DFT results

RbCuHfSeS2(1 3 0) surface (Cmcm) by r2SCAN => surface energy σ 0.40 J m-2
RhBi4(1 1 1) surface (Im-3m) by r2SCAN (remark: perhaps lowered by a distortion) => surface energy σ 0.20 J m-2
K2Hf3Pd9As3P4(21-30) surface (P-6) by r2SCAN+rVV10 (remark: perhaps lowered by a distortion) => surface energy σ 1.14 J m-2
Ag15CuGa8B8O32 (C2), (011) surface by r2SCAN (remark: may be polar) => surface energy σ 0.57 J m-2
MgPdTeO6(1 1 0) surface (P4_2nm) by r2SCAN => surface energy σ 1.28 J m-2
Sr2ScO2(BO3) (Ima2), (2 1 1) surface by r2SCAN => surface energy σ 1.16 J m-2
Ba4Ir3Si20(2 1 0) surface (Pm-3n) by r2SCAN => surface energy σ 0.91 J m-2
Cu2V2O7 (Cmcm), (010) surface by r2SCAN+U+rVV10 => surface energy σ 0.34 J m-2
Sc3WRu4 (R-3m), (11-23) surface by r2SCAN => surface energy σ 2.53 J m-2
sodium aluminum dioxide(0 0 1) surface (Pnma) by r2SCAN+rVV10 => surface energy σ 0.81 J m-2
Li2FeAlO4 (Pc), (010) surface by r2SCAN+U => surface energy σ 1.50 J m-2
Sr2Sc2O5(0 1 1) surface (Ima2) by r2SCAN (remark: may be polar) => surface energy σ 1.30 J m-2
MgHf7C4N4(01-12) surface (R3m) by LDA => surface energy σ 1.81 J m-2
GeSiB5(0 0 1) surface (C2) by r2SCAN => surface energy σ 2.50 J m-2
Hf5As4(2 1 0) surface (I4/m) by r2SCAN => surface energy σ 0.97 J m-2
Zr2O3Se(1 0 -1) surface (P2_1) by r2SCAN => surface energy σ 0.77 J m-2
IrPt3Sn4 (P-3m1), (10-10) surface by r2SCAN => surface energy σ 1.10 J m-2
CsCdZn3Ga3Al2Te3Se9 (P1), (10-1) surface by r2SCAN+rVV10 => surface energy σ 0.55 J m-2
Y2O2(CO3) (C2/c), (31-4) surface by r2SCAN => surface energy σ 1.16 J m-2
Fe3CoAlSi3(10-14) surface (R3) by r2SCAN => surface energy σ 2.26 J m-2
TiFeIrAl(1 1 0) surface (F-43m), nonmagnetic calculation by r2SCAN => surface energy σ 2.91 J m-2
NaTl3Cr2V2Cl12(1 1 0) surface (P1) by r2SCAN => surface energy σ 0.10 J m-2
Tl10Sr9O14 (C2/m), (20-1) surface by r2SCAN => surface energy σ 0.08 J m-2
AgCu2O4(1 1 0) surface (P2_1) by r2SCAN => surface energy σ 0.95 J m-2